{"compound": "Rh(CH3C(O)CHC(CH2)O)(acac) adsorbed on Rh(111)", "system": "acac: acetylacetonate", "method": "rev-vdW-DF2", "shortest rhodium-rhodium bond from adsorbate to surface [angstrom]": 2.68, "shortest C–Rh bond length between adsorbate and surface [angstrom]": 2.12, "shortest O–Rh bond length between adsorbate and surface [angstrom]": 2.17, "longest C–C bond in the adsorbed species [angstrom]": 1.52, "d_max(Rh-O) within the adsorbate [angstrom]": 2.07, "d_max(C-O) within the adsorbate [angstrom]": 1.39}